First-principles data

C substituting for O, with F added, near the a-SiO2/a-InGaZnO4 interface, z = 1.7 Å into amorphous InGaZnO4, with z = 0 at interface 1 | r²SCAN (remark: one site in one model; shallow levels aren't counted; includes a wider rearrangement of the stack) | stable charge across the gap of amorphous InGaZnO4 5 e